Simulation summary

ferroelectric orthorhombic HfO<sub>2</sub>, pair made of an oxygen-site vacancy and an oxygen-site vacancy, charge +1, spin 1/2, on the O site with 3 Hf at a mean 2.10 Å and the O site with 4 Hf at a mean 2.18 Å, about C1 symmetry, nucleus: Hf with 5 O at 2.03 to 2.22 Å, 3.85 Å from the atom with the most spin by hybrid DFT (HSE06) (remark: hardly checked against measurements for such a metal; the electron may be partly the host's own; the orbital term is left out, and may be large; the isotropic part lacks core polarization) → Hf-177 isotropic HFCC 28.0 MHz, dipolar ¹⁷⁷Hf hyperfine coupling constant T (A∥ = a<sub>iso</sub> + 2T) 7.76 MHz